DFT results

* CuGe3As4 in Pmn21: SCAN+rVV10 (remark: doubtful: it includes the strain energy of another functional's geometry) formation energy 0.03 eV/atom